BLYP run on YTi2Al4 (I4/mmm), (100) surface, 3.4 Å film finished: work function = 4.0 eV
r2SCAN+rVV10 run on Ti2MoRu (P4/mmm), neutral molybdenum antisite on the titanium site, 32-atom cell finished: D(E) averaged from about 0.4 eV below to about 0.4 eV above EF = 0.759 states/eV per atom